DFT results

compound	symmetry	theory	result
tetragonal Bi1 Mg1 Rb1	P4/nmm	GGA-PBEsol	C13 11.46 GPa; C33 27.69 GPa; C44 9.23 GPa; νH 0.237; polycrystalline P-wave velocity 2.703 km s⁻¹; transverse acoustic velocity vT in polycrystalline form 1.587 km s⁻¹
NaLiNb2O6	R3	SevenNet-l3i5 (machine-learned potential)	formation energy per atom -2.44 eV atom⁻¹